Computed values

With r²SCAN, we obtain for AgSnF6 (space group P-1) (remark: without LO-TO splitting) a highest optical phonon frequency at Γ of 598 cm^-1.

With HSE, we obtain for L12 VPt3 (+2% strain applied along the [111] axis) (remark: without LO-TO splitting) a highest optical phonon frequency at Γ of 203 cm^-1.

Calculations on CsIrO2 (space group R-3m) with r²SCAN (remark: without LO-TO splitting) yield a highest optical phonon frequency at Γ of 521 cm^-1.

With GGA-PBEsol, we obtain for ScPd2Ga (space group P6_3/mmc) (remark: without LO-TO splitting) a highest optical phonon frequency at Γ of 217 cm^-1.

With Stillinger-Weber (force field), we obtain for ordered Cd0.75Zn0.25Se0.25Te0.75 (space group R3m) (remark: without LO-TO splitting) a highest optical phonon frequency at Γ of 287 cm^-1.

Calculations on NbNi2Cu (space group P4/mmm) (lattice fixed to that of NbIr2Cu) with PET-OMat-S (machine-learned potential) (remark: without LO-TO splitting) yield a highest optical phonon frequency at Γ of 153 cm^-1.

With r²SCAN+rVV10, we obtain for Mn3Te4 (space group R-3m) (remark: without LO-TO splitting) a highest optical phonon frequency at Γ of 201 cm^-1.

With PET-MAD-S 1.6+D3(BJ) (machine-learned potential), we obtain for BTeF (space group R3m) (remark: without LO-TO splitting) a highest optical phonon frequency at Γ of 1157 cm^-1.

Calculations on In4Ga3P3As4 (space group R3m) (under uniaxial strain of +3% in the [0001] direction, other dimensions fixed) with r²SCAN (remark: without LO-TO splitting) yield a highest optical phonon frequency at Γ of 341 cm^-1.

With MACE-MPA-0 (machine-learned potential), we obtain for AgLi4NBr2 (space group R-3m) (lattice fixed to that of NaLi4NBr2) (remark: without LO-TO splitting) a highest optical phonon frequency at Γ of 613 cm^-1.

Calculations on AgInTe2O8 (space group C2/m) (+3% biaxial strain parallel to (001), zero out-of-plane strain) with PET-MAD-S 1.6 (machine-learned potential) (remark: doubtful: it relaxed to a cell whose proportions differ from the given one's by over 8%; without LO-TO splitting) yield a highest optical phonon frequency at Γ of 813 cm^-1.

Calculations on Mg6IrCu2 (space group P-3m1) with GGA-PBEsol (remark: without LO-TO splitting) yield a highest optical phonon frequency at Γ of 324 cm^-1.

Calculations on LaGa2 (space group I41/amd) with BEEF-vdW (remark: without LO-TO splitting) yield a highest optical phonon frequency at Γ of 225 cm^-1.

Calculations on Mg3HgS4 (space group P-43m) with DFT-LDA (remark: without LO-TO splitting) yield a highest optical phonon frequency at Γ of 362 cm^-1.

Calculations on Ta2NbV3Mn6 (space group Cmmm) (+3% biaxial strain in the (010) plane, other dimensions held) with PET-OMat-S (machine-learned potential) (remark: without LO-TO splitting) yield a highest optical phonon frequency at Γ of 300 cm^-1.

With BEEF-vdW, we obtain for Nb2MoZn (space group P4/mmm) (-2.25% uniaxial strain along [110]) (remark: without LO-TO splitting) a highest optical phonon frequency at Γ of 246 cm^-1.